Task: estimate the DFT-r2SCAN result for Hf substituting for Ti at the unstable stacking fault for 1/3[-12-10] slip on (10-10) in Ti (P63/mmc, hexagonal) (remark: this method probably overstates the magnetism).
Answer: μ(Hf) at the nearest site to the fault plane 0.01 Bohr magnetons and m_Hf away from the fault (bulk-like site) 0.00 Bohr magnetons